{"compound": "a 4-atom Mn cluster on bare InP(110)", "system": "lowest form found, unreacted with the surface", "method": "HSE06+D3(BJ)//r2SCAN+rVV10", "remark": "the same calculation in r2SCAN+rVV10 missed its lab check; an atom lies within the surface; includes a change of depth between the clusters; rests on an intact structure that is metastable against reacting with the surface; its magnetic state differs between methods", "splitting energy into 2-atom + 2-atom adsorbed clusters [eV]": 1.56}
{"compound": "α-MoO3(010)-supported Rh_4 cluster (bare support)", "system": "lowest-energy structure found, unreacted with the surface", "method": "PBEsol", "remark": "the same calculation in r2SCAN+rVV10 missed its lab check; an atom lies within the surface; includes a change of depth between the clusters", "splitting energy into 2-atom + 2-atom adsorbed clusters [eV]": 0.78}
{"compound": "a 4-atom Sn cluster on Ru(0001), with a full layer of H in fcc hollows", "system": "lowest form found, unreacted with the surface", "method": "PBEsol", "remark": "the same calculation in r2SCAN+rVV10 missed its lab check", "splitting energy into 2-atom + 2-atom adsorbed clusters [eV]": 0.11}
{"compound": "cluster of 4 Ag atoms on Mo(110) precovered with 0.5 ML of O at threefold sites in a (2×1) pattern", "system": "lowest-energy structure found, unreacted with the surface", "method": "RPBE", "remark": "the same calculation in r2SCAN+rVV10 missed its lab check; a larger cell may hold a lower, longer shape; rests on an intact structure that is metastable against reacting with the surface", "splitting energy into 2-atom + 2-atom adsorbed clusters [eV]": -0.03}
{"compound": "a 4-atom Mn cluster on Si(111), with one CH3 on each top Si atom", "system": "lowest form found, unreacted with the surface", "method": "PBEsol", "remark": "the same calculation in r2SCAN+rVV10 missed its lab check; includes a change of depth between the clusters; rests on an intact structure that is metastable against reacting with the surface; a cluster changed between flat and heaped in this method; its magnetic state differs between methods", "splitting energy into 2-atom + 2-atom adsorbed clusters [eV]": -4.31}